{"compound": "Fe6C", "space_group": "P-3m1", "method": "DFT-r2SCAN", "average volume per atom [Å3/atom]": 11}
{"compound": "strontium tungsten germanide (SrW5Ge3)", "space_group": "Cmcm", "method": "DFT-r2SCAN", "average volume per atom [Å3/atom]": 18}
{"compound": "lithium scandium tungsten silicide (Li3Sc5W12Si16)", "space_group": "P1", "method": "DFT-PBEsol", "average volume per atom [Å3/atom]": 15}
{"compound": "intermetallic TiAu6", "space_group": "C2/m", "method": "DFT-r2SCAN", "average volume per atom [Å3/atom]": 17}